Computed values

[r2SCAN] rhombohedral LaAlO₃ [R3̄c, No. 167], Clᵢ defect (remark: the guest may have taken a host atom's site): shortest Cl–Al separation, defect charge +1 = 2.21 angstrom, shortest Cl–Al separation, defect charge -1 = 2.21 angstrom
[HSE06] Al₄Sb₃As [P4̄3m, No. 215], Cl_{Sb} defect, ordered phase of the alloy: shortest Cl–Al separation, defect charge +2 = 2.44 angstrom, Δr(Cl) from the lattice site, q = +2 = 0.40 angstrom, shortest Cl–Al separation, defect charge 0 = 2.35 angstrom, Δr(Cl) from the lattice site, q = 0 = 1.07 angstrom